Computed values

With r2SCAN+rVV10, we obtain for TiAg$_{5}$S$_{4}$ (P-1) a ρ of 6.34 g/cm^3, an energy above the lowest-energy combination of other phases of 29 meV per atom, a cohesive energy E$_{c}$ of 3.80 eV atom⁻¹ and a DOS at the Fermi level of 0.18 per eV per atom.
Calculations on PdGeSb$_{2}$S$_{6}$ (C2/m) with r2SCAN+rVV10 yield a ρ of 4.06 g/cm^3, an energy above the lowest-energy combination of other phases of 62 meV per atom and a cohesive energy E$_{c}$ of 3.57 eV atom⁻¹.
Calculations on TiZn$_{3}$N$_{2}$ (Cm) (non-spin-polarized) with r²SCAN yield a ρ of 5.69 g/cm^3, a cohesive energy E$_{c}$ of 3.74 eV atom⁻¹ and a DOS at the Fermi level of 0.099 per eV per atom.
Calculations on Ca$_{3}$Se$_{4}$ (P-3m1) with r²SCAN yield a ρ of 3.72 g/cm^3 and a cohesive energy E$_{c}$ of 4.22 eV atom⁻¹.
Calculations on La4Cu4O9 (Pmm2) with r2SCAN+U yield a ρ of 5.45 g/cm^3.
Calculations on Al$_{2}$WHf$_{4}$Si (I4/mcm) with r²SCAN yield a ρ of 11.22 g/cm^3, an energy above the lowest-energy combination of other phases of 77 meV per atom and a cohesive energy E$_{c}$ of 6.12 eV atom⁻¹.
With r2SCAN+rVV10, we obtain for SnK$_{2}$I$_{6}$ (I4/m) a ρ of 4.38 g/cm^3, an energy above the lowest-energy combination of other phases of 12 meV per atom and a cohesive energy E$_{c}$ of 2.53 eV atom⁻¹.
With r2SCAN+rVV10, we obtain for Al$_{2}$BeTeSe$_{3}$ (P1) a ρ of 4.27 g/cm^3, an energy above the lowest-energy combination of other phases of 29 meV per atom and a cohesive energy E$_{c}$ of 3.99 eV atom⁻¹.
With r2SCAN+rVV10, we obtain for SnSe$_{5}$ (P-1) (non-spin-polarized) a ρ of 5.46 g/cm^3 and a cohesive energy E$_{c}$ of 3.03 eV atom⁻¹.
With r2SCAN+U, we obtain for Ni3(PO4)2 (Cmce) a ρ of 4.83 g/cm^3 and an energy above the lowest-energy combination of other phases of 23 meV per atom.
With r2SCAN+U, we obtain for NiCa$_{4}$O$_{5}$ (Pmn2$_{1}$) a ρ of 3.81 g/cm^3 and an energy above the lowest-energy combination of other phases of 48 meV per atom.
With r²SCAN, we obtain for rock salt silver fluoride a ρ of 7.07 g/cm^3, a cohesive energy E$_{c}$ of 3.01 eV atom⁻¹ and a DOS at the Fermi level of 0.055 per eV per atom. In the lab, it shows a density of 7.076 g/cm³ (rock salt (B1)) and a cohesive energy of 136 kcal/mol (six-coordinate structure).